Simulation summary

formula; symmetry; case; method; lowest direct HSE06+G0W0 bandgap [eV]; difference between the lowest direct and fundamental band gaps (E_dir − Eg) from G₀W₀ on top of HSE06 [eV]; lab value
Ag2HgSiSe4; No. 121; start: HSE06; G0W0 from HSE06; 1.26; 0.05; -
Ag2ZnGeTe4; No. 82; start: HSE06; G0W0 from HSE06; 1.16; 0.00; -
Ag2CdSiO4; No. 82; start: HSE06; G0W0 from HSE06; 3.04; 0.96; -
clausthalite (PbSe); -; start: HSE06; G0W0 from HSE06; 0.91; 0.00; smallest direct gap 0.29 eV (rocksalt, 300 K)
CdIn4As4Se; No. 160; start: HSE06; G0W0 from HSE06; 0.51; 0.00; -
Ag2SiTe2Se; Cmc21; start: HSE06; G0W0 from HSE06; 1.72; 0.34; -
Ag2ZrTeO6; R-3; start: HSE06; G0W0 from HSE06; 4.36; 0.11; -
HgIn4As4Se; No. 160; start: HSE06; G0W0 from HSE06; 0.49; 0.00; -
AgHg2GaTe4; No. 121; start: HSE06; G0W0 from HSE06; 0.76; 0.00; -
In2GeTe; No. 122; start: HSE06; G0W0 from HSE06; 0.60; 0.00; -
NaCl-type SnTe; -; start: HSE06; G0W0 from HSE06; 0.22; 0.00; band gap 0.3 eV (rock-salt, 0 K, direct)
Hg2CdTe3; Cc; start: HSE06; G0W0 from HSE06; 0.55; 0.00; -
Co2Si-type Sr2Ge; -; start: HSE06; G0W0 from HSE06; 1.04; 0.00; -
Ag2BeSnTe4; No. 121; start: HSE06; G0W0 from HSE06; 0.64; 0.02; -